| formula | space group | functional | remark | result |
|---|---|---|---|---|
| YAlSe3 | Imma | PET-OMat-S+D3(BJ) (machine-learned potential) | - | volume 22.9 Å³ per atom |
| HgPdBa2O4 | P4/mmm, #123 | LDA | doubtful | density of states within about 0.2 eV of the Fermi level 0.253 states/eV per atom |
| ScMgTe2I | I-4m2, #119 | LDA | - | mean electron mass 0.46 electron masses |
| In2GaPSb2 | P3m1 | PET-OMat-S (machine-learned potential) | - | energy of formation -0.12 eV per atom |